Formula  Theory  Remark  Electron barrier [eV]  Hole barrier [eV]
film of α-Al(110) on monoclinic bismuth disulfide (110)  r²SCAN+rVV10 with HSE06 band edges  this method failed a lab check: a barrier's change between two metals on one substrate  0.303  1.12